First-principles data

Compound & Space group & System & Method & Remark & Result & observed \\
\hline
KNaY$_{2}$Zr$_{2}$O$_{8}$ & #113 & - & DFT-r2SCAN & - & bulk modulus B 95 GPa & - \\
K$_{2}$BeH$_{4}$(0 0 1) slab & #62 & - & DFT-r2SCAN & - & E$_{vac}$ − E$_{VBM}$ 4.68 eV & - \\
LaPd$_{5}$Cu$_{2}$ & #139 & - & DFT-r2SCAN & - & E$_{form}$ -0.46 eV/atom & - \\
Zr$_{4}$As$_{3}$(3 1 0) slab & #220 & - & DFT-r2SCAN & - & specific surface energy 1.35 J m⁻² & - \\
SrTh$_{3}$CN$_{3}$ & #139 & - & DFT-HSE06 & - & mean atomic volume 17.6 Å³ per atom & - \\
NdAlB4 & Cmmm & - & DFT-r2SCAN & 4f moments left out & magnetic moment per atom 0.00 μB/atom & - \\
NiCu$_{6}$Zn$_{8}$ & #164 & - & DFT-r2SCAN & - & bulk modulus B 136 GPa & - \\
WMoC$_{2}$ & #187 & O at infinite dilution & DFT-r2SCAN & - & solution energy of O on the C site -2.77 eV; heat of solution of oxygen on the carbon sublattice at the solubility limit 0.36 eV; misfit volume of substitutional oxygen on the carbon sublattice 0.0 Å3 & - \\
K$_{2}$H$_{6}$C$_{3}$(HCO$_{3}$)$_{2}$ & #15 & - & DFT-HSE06 & - & calculated energy gap 6.91 eV & - \\
SiSe$_{2}$ & #122 & - & DFT-r2SCAN & - & density 1.96 g/cm3; signed distance to the hull of all other phases (positive above) 26 meV atom⁻¹; cohesive energy E$_{c}$ 3.74 eV/atom & SiSe2 (phase not stated): density 3.665 g/cm³, cohesive energy 3.61 eV per atom (heats of formation) \\
GeSb4Te4 & P-3m1 & - & r²SCAN+D4 & - & density 6.36 g/cm3; signed distance to the hull of all other phases (positive above) 25 meV atom⁻¹; DOS at the Fermi level 0.03 per eV per atom & GeSb4Te4 (trigonal): density 6.507 g/cm³ (calculated from X-ray cell) \\
RuTa$_{2}$O$_{6}$ & #136 & - & r²SCAN+U & - & density 8.86 g/cm3; signed distance to the hull of all other phases (positive above) 46 meV atom⁻¹ & - \\
CoNi2Se & P4/nmm & - & DFT-r2SCAN & - & bulk modulus B 50 GPa & - \\
YOsAl$_{2}$(0 1 0) slab & #63 & - & RPBE & - & nitrogen adsorption energy calculated with the RPBE functional -0.83 eV & - \\
Ba$_{2}$In$_{2}$Se$_{5}$ & #33 & - & DFT-HSE06 & - & calculated energy gap 2.31 eV & - \\
η-AuSn$_{4}$(1 1 1) slab & #68 & - & DFT-r2SCAN & - & specific surface energy 0.43 J m⁻² & - \\
BaAc$_{9}$Ge$_{2}$Se$_{8}$ & #129 & - & DFT-r2SCAN & - & surface energy for the energetically favored orientation and termination 0.33 J m⁻²; work function of the most stable termination of the lowest-energy surface 1.54 eV & - \\
Y$_{3}$CuSiS$_{7}$(10-11) slab & #173 & - & DFT-r2SCAN & may be polar & specific surface energy 0.83 J m⁻² & - \\
YAlSi & #63 & - & DFT-r2SCAN & - & magnetic moment per atom 0.00 μB/atom & - \\
Cu$_{3}$VO$_{4}$(1 0 1) slab & #121 & - & r²SCAN+rVV10 & perhaps lowered by a distortion & specific surface energy 0.69 J m⁻² & - \\
HfAuGa$_{2}$(1 1 1) slab & #123 & - & RPBE & - & hydrogen adsorption energy calculated with the RPBE functional -0.02 eV; sulfur adsorption energy calculated with the RPBE functional -1.68 eV; RPBE adsorption energy of H relative to that of S 1.66 eV & - \\
BaBi4Ti4O15 & Cmc21 & - & DFT-HSE06 & - & calculated direct band gap 4.11 eV & optical gap 3.2 eV (orthorhombic Aurivillius, direct, UV-vis absorption) \\
ThSiSe & #139 & - & DFT-r2SCAN & - & bulk modulus B 95 GPa & - \\
CrIr$_{3}$ & #221 & - & DFT-r2SCAN & - & E$_{form}$ -0.25 eV/atom & - \\
CdAlSbTe & R3m & - & HSE06+D3 & - & magnetic moment per atom 0.00 μB/atom & - \\
Nb$_{2}$WRe$_{5}$N$_{12}$ & #8 & - & DFT-r2SCAN & - & surface energy of the easiest face's energetically favored termination at the upper limit of the N chemical potential 1.56 J m⁻²; electron work function for the energetically most favorable surface orientation and termination in the nitrogen-rich limit 6.10 eV & - \\
RaTm$_{2}$Se$_{4}$ & #62 & - & DFT-HSE06 & 4f levels left out & calculated direct band gap 2.25 eV; calculated E$_{g}$^SOC 2.11 eV & - \\
Cs$_{2}$SnO$_{3}$ & #36 & - & DFT-r2SCAN & - & density 4.70 g/cm3; cohesive energy E$_{c}$ 3.87 eV/atom & - \\
K$_{2}$Cd$_{3}$Te$_{4}$(1 1 0) slab & #15 & - & r²SCAN+rVV10 & - & specific surface energy 0.32 J m⁻² & - \\
WMo$_{3}$BC$_{3}$ & #187 & - & DFT-r2SCAN & - & modulus of rigidity 216 GPa; Young's modulus 536 GPa & - \\
Y23Fe8SbO48 & P1 & - & r²SCAN+U & the magnetic order is undecided & site magnetic moment (max.) 3.74 μ_B; saturation magnetisation μ_0M_s 0.44 T; energy of the lowest non-ferromagnetic order relative to the ferromagnetic state 0.0 meV per magnetic atom & - \\
MnNiRh$_{2}$Ga$_{2}$(1 0 0) slab & #71 & - & DFT-r2SCAN & - & E$_{vac}$ − E$_{F}$ 4.70 eV & - \\